Computed values

According to r²SCAN, MgScZrS4 (space group Imma) has a real permittivity ε′ at 633 nm of 4.5 and an imaginary part of the dielectric constant at a wavelength of 633 nm of 0.32.
According to r²SCAN, Na2PtPaO6 (space group R-3) has a mean atomic volume of 13.0 Å^3/atom.